At the transition-state theory on optB88-vdW//r2SCAN+rVV10 level, H2 adsorbed on TiN(111), with a full layer of O in the places of the next N, and H on one O in three, carrying the product of Mo(CO)6 → Mo(CO)5* + CO (0.93 nm² supercell, gas pressure 10 Pa) (remark: not checked against measurements; the precursor's own reaction is doubtful) shows a log₁₀ of the equilibrium fractional surface coverage of the undissociated molecule at 250 °C, reactions excluded of -7.5.
At the transition-state theory on r2SCAN+rVV10 level, bis(cyclopentadienyl)dimethylhafnium adsorbed on a full inhibitor layer of butanal (bound by butanal → C4H7O* + ½ H2; 4.0 per nm²) on pristine W(110) (1.48 nm² supercell, gas pressure 10 Pa) (remark: not checked against measurements; with estimated vibrations) shows a log₁₀ of the equilibrium fractional surface coverage of the undissociated molecule at 250 °C, reactions excluded of -9.8.
At the transition-state theory on r2SCAN+rVV10 level, MoCl5 adsorbed on amorphous Al<sub>2</sub>O<sub>3</sub> with 7.2 OH per 100 Å² of surface (1.11 nm² supercell, gas pressure 10 Pa) (remark: not checked against measurements; includes a rearrangement of the surface; one patch of a glass that a learned potential made; the reference surface relaxed to a lower form; the slab has a lower form) shows a log₁₀ of the equilibrium fractional surface coverage of the undissociated molecule at 250 °C, reactions excluded of 0.0.
At the transition-state theory on optB88-vdW//r2SCAN+rVV10 level, bis(ethylbenzene)molybdenum adsorbed on a full inhibitor layer of acetylacetone (enol) (bound by Hacac → C5H7O2* + ½ H2; 3.3 per nm²) on bare Mo(110) (1.54 nm² cell, gas at 10 Pa) (remark: not checked against measurements; with estimated vibrations) shows a log₁₀ of the equilibrium fractional surface coverage of the undissociated molecule at 250 °C, reactions excluded of -6.4.